We ran r2SCAN on a Zn atom (bonded to 4 O at 1.98 to 2.01 Å) in a-InGaZnO4 model prepared by cooling at 270 K/ps (pristine, quenched model 7) (remark: such values missed their lab check; a learned potential made the glass) and found that its ⁶⁷Zn quadrupole coupling C_Q (eQV_zz/h) is -4.7 MHz and its ηQ is 0.23. We ran HSE06 on r2SCAN geometries on a Zn atom (bonded to 4 O at 1.94 to 2.06 Å) in amorphous In-Ga-Zn-O (In:Ga:Zn = 3:1:2) (pristine, quenched model 6) (remark: such values missed their lab check; a learned potential made the glass) and found that its ⁶⁷Zn quadrupole coupling C_Q (eQV_zz/h) is 13.8 MHz. We ran r2SCAN with semicore states on a Zn atom (bonded to 4 O at 1.94 to 2.11 Å) in amorphous In-Ga-Zn-O (In:Ga:Zn = 1:3:6) (pristine, quenched model 4) (remark: such values missed their lab check; a learned potential made the glass) and found that its ⁶⁷Zn quadrupole coupling C_Q (eQV_zz/h) is 22.9 MHz. When a Zn atom (bonded to 4 O; 3.91 Å from the defect) at interstitial H (charge +1; as a hydroxyl; nearest metals Zn at 2.4 Å, Zn at 2.5 Å, Zn at 2.6 Å, In at 2.7 Å and Zn at 2.8 Å) in amorphous In-Zn-O with In:Zn = 1:3 is calculated with r2SCAN (remark: such values missed their lab check; a learned potential made the glass; includes a lasting rearrangement of the glass), the ⁶⁷Zn quadrupole coupling C_Q (eQV_zz/h) is 28.7 MHz and the ηQ is 0.38. We ran r2SCAN on a Zn atom (bonded to 4 O; 2.90 Å from the defect) at an O vacancy holding one H (charge +1; as H on metal; the missing O was bonded to 4 Zn; nearest metals Zn at 1.8 Å, Zn at 1.8 Å, Zn at 2.4 Å, Zn at 2.9 Å and Zn at 3.1 Å) in amorphous In-Zn oxide (In:Zn = 1:5) (remark: such values missed their lab check; a learned potential made the glass) and found that its ⁶⁷Zn quadrupole coupling C_Q (eQV_zz/h) is 16.0 MHz and its ηQ is 0.69. We ran LAK on r2SCAN geometries on a Zn atom (bonded to 4 O at 1.90 to 2.10 Å) in amorphous In-Ga-Zn-O (In:Ga:Zn = 5:1:3) (pristine, quenched model 3) (remark: such values missed their lab check; a learned potential made the glass) and found that its ⁶⁷Zn quadrupole coupling C_Q (eQV_zz/h) is 24.8 MHz. When a Zn atom (bonded to 4 O at 1.94 to 2.08 Å) in amorphous In-Ga-Zn-O (In:Ga:Zn = 1:1:2) (pristine, quenched model 2) is calculated with r2SCAN (remark: such values missed their lab check; a learned potential made the glass), the ⁶⁷Zn quadrupole coupling C_Q (eQV_zz/h) is 23.9 MHz and the ηQ is 0.25. When a Zn atom (bonded to 4 O; 3.52 Å from the defect) at an O vacancy (charge 0; the missing O was bonded to 1 In, 1 Ga and 1 Zn; nearest metals Ga at 1.5 Å, In at 1.9 Å, Zn at 2.5 Å, Ga at 3.4 Å and Zn at 3.5 Å) in amorphous In-Ga-Zn-O (In:Ga:Zn = 2:1:1) is calculated with HSE06 on r2SCAN geometries (remark: such values missed their lab check; a learned potential made the glass), the ⁶⁷Zn quadrupole coupling C_Q (eQV_zz/h) is -39.5 MHz. We ran LAK on r2SCAN geometries on a Zn atom (bonded to 5 O; to 4 O without the defect; 3.88 Å from the defect) at interstitial H (charge -1; as H on metal; nearest metals Zn at 1.6 Å, Zn at 1.9 Å, Zn at 2.6 Å, Zn at 2.8 Å and Zn at 2.9 Å) in amorphous In-Ga-Zn-O (In:Ga:Zn = 1:1:4) (remark: such values missed their lab check; a learned potential made the glass; usually not the lowest form at this charge; includes a lasting rearrangement of the glass) and found that its ⁶⁷Zn quadrupole coupling C_Q (eQV_zz/h) is -13.6 MHz. When a Zn atom (bonded to 5 O at 1.92 to 2.38 Å) in amorphous Ga-Zn-O with Ga:Zn = 1:1 (pristine, quenched model 2) is calculated with r2SCAN (remark: such values missed their lab check; a learned potential made the glass), the ⁶⁷Zn quadrupole coupling C_Q (eQV_zz/h) is -25.1 MHz and the ηQ is 0.85. When a Zn atom (bonded to 4 O; 2.60 Å from the defect) at interstitial H (charge -1; as a hydroxyl; nearest metals In at 2.4 Å, Zn at 2.6 Å, In at 2.8 Å, In at 2.8 Å and In at 3.1 Å) in amorphous In-Ga-Zn-O (In:Ga:Zn = 4:1:1) is calculated with r2SCAN (remark: such values missed their lab check; a learned potential made the glass; metals trap two of the electrons, and in HSE06 such forms are almost never as stable as charge +1; includes a lasting rearrangement of the glass), the ⁶⁷Zn quadrupole coupling C_Q (eQV_zz/h) is 28.7 MHz and the ηQ is 0.78. When a Zn atom (bonded to 4 O; 3.08 Å from the defect) at interstitial H (charge -1; as a hydroxyl; nearest metals Zn at 2.4 Å, In at 2.6 Å, In at 2.8 Å, In at 2.9 Å and In at 3.1 Å) in amorphous In-Ga-Zn-O (In:Ga:Zn = 5:1:6) is calculated with LAK on r2SCAN geometries (remark: such values missed their lab check; a learned potential made the glass; metals trap two of the electrons, and in HSE06 such forms are almost never as stable as charge +1; includes a lasting rearrangement of the glass), the ⁶⁷Zn quadrupole coupling C_Q (eQV_zz/h) is -14.2 MHz. When a Zn atom (bonded to 4 O at 1.92 to 2.05 Å) in amorphous In-Zn-O with In:Zn = 1:2 (pristine, quenched model 2) is calculated with r2SCAN (remark: such values missed their lab check; a learned potential made the glass), the ⁶⁷Zn quadrupole coupling C_Q (eQV_zz/h) is 28.8 MHz and the ηQ is 0.60. We ran HSE06 on r2SCAN geometries on a Zn atom (bonded to 4 O; 3.00 Å from the defect) at interstitial H (charge -1; as H on metal; nearest metals Zn at 1.6 Å, Zn at 2.7 Å, Zn at 2.8 Å, Zn at 3.0 Å and Zn at 3.2 Å) in amorphous Ga-Zn-O with Ga:Zn = 1:5 (remark: such values missed their lab check; a learned potential made the glass; usually not the lowest form at this charge; includes a lasting rearrangement of the glass) and found that its ⁶⁷Zn quadrupole coupling C_Q (eQV_zz/h) is 32.7 MHz. We ran r2SCAN on a Zn atom (bonded to 4 O; 3.63 Å from the defect) at an O vacancy (charge +2; the missing O was bonded to 2 In and 1 Zn; nearest metals In at 2.3 Å, In at 2.4 Å, Zn at 2.8 Å, In at 2.8 Å and In at 3.1 Å) in amorphous In-Ga-Zn oxide (In:Ga:Zn = 2:1:2) (remark: such values missed their lab check; a learned potential made the glass; the sign means little, as η is near 1) and found that its ⁶⁷Zn quadrupole coupling C_Q (eQV_zz/h) is 25.4 MHz and its ηQ is 0.94. We ran LAK on r2SCAN geometries on a Zn atom (bonded to 4 O at 1.89 to 2.02 Å) in amorphous In-Ga-Zn oxide (In:Ga:Zn = 2:2:1) (defect-free, quenched sample 3) (remark: such values missed their lab check; a learned potential made the glass) and found that its ⁶⁷Zn quadrupole coupling C_Q (eQV_zz/h) is -25.4 MHz. We ran LAK on r2SCAN geometries on a Zn atom (bonded to 5 O; 3.90 Å from the defect) at an O vacancy holding one H (charge -1; as H on metal; the missing O was bonded to 3 In; nearest metals In at 1.8 Å, In at 2.0 Å, In at 2.5 Å, Zn at 2.6 Å and In at 3.6 Å) in amorphous In-Ga-Zn-O (In:Ga:Zn = 3:1:1) (remark: such values missed their lab check; a learned potential made the glass; metals trap two of the electrons, and in HSE06 such forms are almost never as stable as charge +1) and found that its ⁶⁷Zn quadrupole coupling C_Q (eQV_zz/h) is 28.3 MHz. We ran LAK on r2SCAN geometries on a Zn atom (bonded to 4 O; 3.74 Å from the defect) at an O vacancy holding one H (charge +1; as H on metal; the missing O was bonded to 1 In and 2 Zn; nearest metals Zn at 2.0 Å, Zn at 2.2 Å, In at 2.5 Å, Zn at 3.0 Å and In at 3.1 Å) in amorphous In-Ga-Zn-O (In:Ga:Zn = 2:1:3) (remark: such values missed their lab check; a learned potential made the glass) and found that its ⁶⁷Zn quadrupole coupling C_Q (eQV_zz/h) is 12.6 MHz. We ran HSE06 on r2SCAN geometries on a Zn atom (bonded to 4 O; 3.87 Å from the defect) at an O vacancy holding one H (charge -1; as H on metal; the missing O was bonded to 2 In and 1 Zn; nearest metals In at 2.0 Å, Zn at 2.3 Å, In at 2.5 Å, Ga at 2.8 Å and Ga at 3.4 Å) in amorphous In-Ga-Zn-O (In:Ga:Zn = 3:2:1) (remark: such values missed their lab check; a learned potential made the glass; it may ionize in a larger cell; metals trap two of the electrons, and in HSE06 such forms are almost never as stable as charge +1) and found that its ⁶⁷Zn quadrupole coupling C_Q (eQV_zz/h) is 24.7 MHz. We ran r2SCAN on a Zn atom (bonded to 4 O; 3.44 Å from the defect) at interstitial H (charge +1; as a hydroxyl; nearest metals Zn at 2.5 Å, In at 2.6 Å, In at 2.9 Å, In at 3.1 Å and Ga at 3.2 Å) in amorphous In-Ga-Zn oxide (In:Ga:Zn = 4:2:3) (remark: such values missed their lab check; a learned potential made the glass) and found that its ⁶⁷Zn quadrupole coupling C_Q (eQV_zz/h) is -14.7 MHz and its ηQ is 0.84. When a Zn atom (bonded to 4 O at 1.90 to 2.16 Å) in amorphous In-Zn oxide (In:Zn = 1:1) (defect-free, quenched sample 2) is calculated with HSE06 on r2SCAN geometries (remark: such values missed their lab check; a learned potential made the glass), the ⁶⁷Zn quadrupole coupling C_Q (eQV_zz/h) is 35.6 MHz. When a Zn atom (bonded to 4 O; 3.43 Å from the defect) at an O vacancy (charge 0; the missing O was bonded to 1 In and 2 Ga; nearest metals Ga at 1.4 Å, In at 1.7 Å, Ga at 2.9 Å, Zn at 3.3 Å and Ga at 3.4 Å) in amorphous In-Ga-Zn-O (In:Ga:Zn = 1:2:1) is calculated with LAK on r2SCAN geometries (remark: such values missed their lab check; a learned potential made the glass; the sign means little, as η is near 1), the ⁶⁷Zn quadrupole coupling C_Q (eQV_zz/h) is -21.7 MHz.